First-principles data

- NiCuAl3 in R3m, neutral Cu-on-Ni antisite, 35-atom cell, from the pure elements: r2SCAN+rVV10 E_form 0.60 eV
- BaPdP in P213, neutral Pd-on-P antisite, 24-atom cell, from the pure elements: r2SCAN+SOC (remark: doubtful: it includes the strain energy of another functional's geometry) E_form 1.98 eV
- TeSe₂ in No. 5, neutral Va_{Se}, Te-rich limit, 24-atom supercell: SCAN+rVV10 (remark: doubtful: it includes the strain energy of another functional's geometry) E_form 1.12 eV
- Zn₃Au₄Sc in No. 123, neutral Va_{Zn} (site 2 of 3), 32-atom cell, chemical potentials of the pure elements: HSE06 (remark: doubtful: it includes the strain energy of another functional's geometry) E_form 1.12 eV
- CoMn₄Ti₅ in No. 123, neutral Va_{Ti} (site 2 of 3), 40-atom cell, chemical potentials of the pure elements: r2SCAN+rVV10 (remark: doubtful: it includes the strain energy of another functional's geometry) E_form 3.49 eV
- In4Al3P3As4 in P1, neutral P vacancy (site 3 of 3), 42-atom cell, from the pure elements: PET-OMat-S (machine-learned potential) E_form 2.35 eV
- In2GaP3 in Pmn21, neutral O interstitial, 24-atom cell, from the pure elements: HSE06 (remark: doubtful: it includes the strain energy of another functional's geometry) E_form -1.45 eV
- ZnRh₃Sr₂ in No. 166, neutral Rh_{Zn}, 24-atom cell, chemical potentials of the pure elements: optB88-vdW (remark: doubtful: it includes the strain energy of another functional's geometry) E_form 0.25 eV
- BiZnCoLa₂ in No. 123, neutral Bi_{Co}, 30-atom cell, chemical potentials of the pure elements: HSE06 (remark: doubtful: it includes the strain energy of another functional's geometry) E_form 2.55 eV
- Mo₃Zr₂Si₄ in No. 14, neutral Va_{Mo} (14-fold site), 36-atom cell, chemical potentials of the pure elements: HSE06 (remark: doubtful: it includes the strain energy of another functional's geometry) E_form 1.92 eV
- Ga₃Zn₄Sr₂Ge in No. 21, neutral Ge_{Ga} (4-fold site), 30-atom cell, chemical potentials of the pure elements: r²SCAN E_form 0.10 eV
- Sn₂CuAu in No. 1, neutral Sn_{Cu} (site 1 of 3), 24-atom cell, chemical potentials of the pure elements: r²SCAN E_form 0.87 eV
- SnMn₂MgO₆ in No. 146, neutral Va_{Mn} (site 1 of 2), 40-atom cell, chemical potentials of the pure elements: HSE06 (remark: doubtful: it includes the strain energy of another functional's geometry) E_form 5.32 eV
- ordered Mg₀.₅Cd₀.₂₅Zn₀.₂₅O in No. 123, neutral Va_{O} (next to 4 Cd and 2 Zn), 32-atom cell, chemical potentials of the pure elements: HSE06 (remark: doubtful: it includes the strain energy of another functional's geometry) E_form 2.89 eV
- TiAg₂BaF₈ in No. 10, neutral Va_{F} (1-fold site), 36-atom cell, chemical potentials of the pure elements: r²SCAN E_form 4.54 eV
- ordered Sn₀.₅Ge₀.₅S₀.₂₅Te₀.₇₅ in No. 6, neutral Ge_{Sn} (2-fold site), 32-atom cell, chemical potentials of the pure elements: SevenNet-l3i5 (machine-learned potential) (remark: doubtful: it includes the strain energy of another functional's geometry) E_form 0.42 eV
- In₉Y₂Ca in No. 123, neutral Oᵢ, 24-atom cell, chemical potentials of the pure elements: r2SCAN+rVV10 E_form -2.77 eV
- GaIn₂N₃ in No. 20, neutral Va_{N} (next to 2 Ga and 2 In), 24-atom cell, chemical potentials of the pure elements: WC (remark: doubtful: it includes the strain energy of another functional's geometry) E_form 2.39 eV
- AgPdO₂ in No. 10, neutral Va_{Pd} (6-fold site), 24-atom cell, chemical potentials of the pure elements: r²SCAN E_form 4.44 eV
- Ga₂Ni₂Ca in No. 139, neutral Va_{Ca}, 25-atom cell, chemical potentials of the pure elements: PET-OMat-S (machine-learned potential) E_form 3.10 eV
- Ga₂Ni₅Pt in No. 139, neutral Va_{Ni} (next to 4 Ga, 6 Ni and 2 Pt), 32-atom cell, chemical potentials of the pure elements: MACE-MPA-0 (machine-learned potential) E_form 1.11 eV
- WSe₆ICl₆ in No. 2, neutral Va_{Se} (site 3 of 3), 28-atom cell, chemical potentials of the pure elements: HSE06+D3(BJ) (remark: doubtful: it includes the strain energy of another functional's geometry) E_form 0.50 eV
- Ti3Rh2In3 in P-62m, neutral B interstitial, 24-atom cell, from the pure elements: r²SCAN E_form 0.84 eV
- ordered In₀.₈₇₅Al₀.₁₂₅P₀.₅As₀.₅ in No. 6, neutral Al_{P} (site 3 of 4), 32-atom cell, chemical potentials of the pure elements: r2SCAN+D3(BJ)-ATM (remark: doubtful) E_form 2.54 eV
- GaPt₉Hf₂ in No. 123, neutral Va_{Pt} (site 1 of 4), 24-atom cell, chemical potentials of the pure elements: r2SCAN+SOC E_form 1.33 eV
- InNa₅S₄ in No. 11, neutral Sᵢ, 40-atom cell, chemical potentials of the pure elements: PBEsol E_form 0.58 eV
- HfZrTaSi6 in P2, neutral Hf-on-Ta antisite, 36-atom cell, from the pure elements: r2SCAN+SOC (remark: doubtful: it includes the strain energy of another functional's geometry) E_form 0.03 eV
- KLi2F3 in I4/mmm, neutral Li vacancy, 54-atom cell, from the pure elements: WC (remark: doubtful: it includes the strain energy of another functional's geometry) E_form 6.44 eV
- SrMg4In8 in C2/m, neutral In vacancy (14-fold site), 26-atom cell, from the pure elements: HSE06 (remark: doubtful: it includes the strain energy of another functional's geometry) E_form 0.69 eV
- FeWV₂ in No. 225, neutral Va_{W}, 32-atom cell, chemical potentials of the pure elements: MACE-MPA-0 (machine-learned potential) E_form 1.89 eV
- ZrIBr₂ in No. 38, neutral Va_{Br} (site 1 of 3), 32-atom cell, chemical potentials of the pure elements: HSE06+D3(BJ) (remark: doubtful: it includes the strain energy of another functional's geometry) E_form 4.36 eV
- Ni₂PuSi₂ in No. 139, neutral Va_{Ni}, 40-atom cell, chemical potentials of the pure elements: MACE-MPA-0 (machine-learned potential) E_form 1.65 eV